DFT results

Compound, Symmetry, Case, Method, Remark, Result
Sc2NiIn2Sn4 intermetallic, "Cmmm, #65", "(110) surface plane, film thickness 12.4 Å", SG4, doubtful: it includes the strain energy of another functional's geometry, surface energy γ 1.07 J m⁻²
Ag3VTe4, Pmn21, "Ta substituting for V, 1 in 4", PBEsol, -, substitutional energy 0.07 eV
ordered In0.6Al0.4P0.8As0.2, "Imm2, #44", "(010) surface plane, film thickness 4.1 Å", HISS, -, CBM depth below vacuum 3.45 eV
CoAsO4, Pnc2, "neutral Co vacancy, 48-atom cell, from the pure elements", HSE06, -, E_f 8.30 eV